ScAlN2 (R-3m), +2% biaxial strain in the (11-20) plane, other dimensions held | DFT-PBE | minimum optical phonon frequency ω_min at the Γ point (imaginary modes negative) 172.9 1/cm
scandium sesquioxide (#160), +2.4% [11-20] uniaxial strain, lateral dimensions fixed | rigid-ion Morse (force field) | E(ε) − E(0) 6.252 meV per atom | uniaxial tensile stress (negative in compression) 6.371 GPa
boron trisulfide (#167) | vdW-DF | calculated minimum direct band gap 1.590 eV
Zn2SeTe (#156), under biaxial strain of -1.5% in the (11-20) plane | Stillinger-Weber (force field) (remark: without LO-TO splitting) | ω_max(Γ) 320 1/cm
cubic strontium hafnium oxide | r²SCAN0 | calculated bandgap 6.52 eV; vs experiment: band gap = 6.1 eV (cubic perovskite)
Sr2Mn2ZnSn3 (#107) | SevenNet-0 (machine-learned potential) (remark: without LO-TO splitting) | ω_max(Γ) 202 1/cm
Sb2Se2Te (#166), under biaxial strain of +2% in the (0001) plane | r²SCAN+rVV10 | calculated minimum direct band gap 0.248 eV
In2SeS (#156), P3m1 ordering, 33% unlike pairs | HSE06@PBE | calculated bandgap 1.07 eV
zinc-blende gallium mononitride (#216), +1.5% strain applied along the [111] axis | DFT-PBE | lattice constant a 4.565 Å | mass density 5.848 g/cm³ | average nearest-neighbor distance ⟨dNN⟩ 1.973 Å | shortest Ga–neighbor distance in the first coordination shell 1.973 Å | largest Ga–ligand distance in the first coordination shell 1.988 Å | mean strain normal to the load axis -0.241 %; vs experiment: unstrained GaN (zincblende, F-43m): a = 4.49 Å, density = 6.095 g/cm³
BiSbSe3, freestanding sheet, under an in-plane biaxial strain of +2.4% | DFT-PBEsol (remark: without LO-TO splitting) | ω_max(Γ) 187 1/cm
In2NP (#164) | DFT (LDA) | density of states within about 0.2 eV of the Fermi energy 0.418 states/eV per atom
Ca3SiSe (#74) | DFT-PBEsol | GH 13.03 GPa | aggregate Young's modulus Y (VRH) 34.86 GPa | Hill-averaged Poisson ratio 0.338 | aggregate compressional wave velocity VP 4.592 km/s | transverse wave speed cT in a polycrystalline solid 2.271 km/s
GaAl2BN4 (#25) | vdW-DF-cx | effective mass of electrons 0.41 mₑ
LiMgCr3O7 (#11) | PBE+U | magnetization M 0.58 μB/atom
zinc-blende SiGe (F-43m) | DFT-PBEsol | volume per atom 21.2 Å³/atom
WMoS2Se2 (#156), under biaxial strain of +3% in the (0001) plane | CHGNet 0.3.0+D3(BJ) (machine-learned potential) | volume per atom 19.3 Å³/atom
TiCr2Ge6 (#21), -4.5% (001) biaxial strain, out-of-plane dimension fixed | DFT-PBEsol | calculated bandgap 0.00 eV
MoW3S2Se6, freestanding sheet, under an in-plane biaxial strain of -1% | DFT-PBE | calculated minimum direct band gap 1.605 eV
B2 TiAu | DFT-PBEsol | enthalpy of formation -0.35 eV atom⁻¹
TlCu3HfSe4 (#215) | DFT-PBEsol | minimum optical phonon frequency ω_min at the Γ point (imaginary modes negative) 53.67 1/cm
beta-zinc pyrovanadate (#12), under biaxial strain of +1% in the (010) plane | PBE+U (remark: doubtful) | direction-averaged hole mass mh (harmonic mean) 2.557 mₑ
B1 zinc monoxide | GW (G0W0@PBE) | calculated minimum direct band gap 3.156 eV; vs experiment: ZnO (P63mc): band gap = 3.4 eV (0 K)
GaSc2BN4 (#6) | DFT-PBE | volume per atom 10.7 Å³/atom
tungsten(IV) telluride, freestanding sheet, under an in-plane biaxial strain of +2% | DFT-PBE | CBM depth below vacuum 3.38 eV
barium triselenide (#113), under biaxial strain of +1.5% in the (001) plane | DFT-r2SCAN | lattice constant a 7.465 Å | cell length c 4.240 Å | mass density 5.260 g/cm³ | average nearest-neighbor distance ⟨dNN⟩ 2.640 Å | shortest Ba–neighbor distance in the first coordination shell 3.405 Å | largest Ba–ligand distance in the first coordination shell 4.240 Å; vs experiment: unstrained BaSe3 (BaS3 type, P-421m): a = 7.28, c = 4.25 Å (X-ray powder diffraction), density = 5.52 g/cm³ (X-ray powder diffraction)
Hf3ZrS4Se4 (#156), under biaxial strain of +1.6% in the (0001) plane | DFT (LDA) | calculated bandgap 0.55 eV
Zn2AsBr (#160) | DFT-HSE06 | calculated bandgap 0.29 eV
In3ScO6 (#146), under biaxial strain of -1% in the (0001) plane | DFT-PBE | E(ε) − E(0) 2.619 meV per atom | half-trace of the in-plane stress tensor (compression negative) -3.047 GPa
HfZrN2Br2, freestanding sheet, in-plane uniaxial ε = +6%, ⊥ shortest lattice translation | DFT (LDA) | effective mass of electrons 0.63 mₑ
InGaSeTe (#160) | PBE+D4 | volume per atom 29.5 Å³/atom
Cs2Pb2Cl3Br3 (#99) | PET-OMAD-S (machine-learned potential) | ΔE vs. Pmmm order 4.459 meV per atom
H2SeO4 (P212121), +1% uniaxial strain along [010], other dimensions held | r²SCAN+D3(BJ) | effective mass of electrons 0.62 mₑ